Calculated properties

compound, space group, functional, result
SrPd3Tl2, P6/mmm, r2SCAN, EFG tensor eigenvalue V_zz for Sr 1.74 ×10²¹ V/m²; Sr quadrupolar asymmetry parameter η_Q 0.00; magnitude of the Sr quadrupole coupling constant 12.9 MHz; maximum strontium nuclear quadrupole resonance (NQR) frequency 2.14 MHz; EFG tensor eigenvalue V_zz for Pd -4.52 ×10²¹ V/m²; Pd quadrupolar asymmetry parameter η_Q 0.29
Fr2CrBr4, I4/mmm, r2SCAN+U+rVV10, EFG tensor eigenvalue V_zz for Fr 0.67 ×10²¹ V/m²; Fr quadrupolar asymmetry parameter η_Q 0.00; EFG tensor eigenvalue V_zz for Cr 4.31 ×10²¹ V/m²; Cr quadrupolar asymmetry parameter η_Q 0.00; magnitude of the Cr quadrupole coupling constant 15.6 MHz; maximum chromium nuclear quadrupole resonance (NQR) frequency 7.82 MHz
Zr3CuS, Cmcm, r2SCAN, EFG tensor eigenvalue V_zz for Cu -3.75 ×10²¹ V/m²; Cu quadrupolar asymmetry parameter η_Q 0.17; magnitude of the Cu quadrupole coupling constant 19.9 MHz; maximum copper nuclear quadrupole resonance (NQR) frequency 10.0 MHz; EFG tensor eigenvalue V_zz for S -0.89 ×10²¹ V/m²; S quadrupolar asymmetry parameter η_Q 0.48
CaNiRhAs2, I-4m2, r2SCAN, EFG tensor eigenvalue V_zz for Ca -0.76 ×10²¹ V/m²; Ca quadrupolar asymmetry parameter η_Q 0.00; magnitude of the Ca quadrupole coupling constant 0.752 MHz; maximum calcium nuclear quadrupole resonance (NQR) frequency 0.161 MHz; EFG tensor eigenvalue V_zz for Ni 1.60 ×10²¹ V/m²; Ni quadrupolar asymmetry parameter η_Q 0.00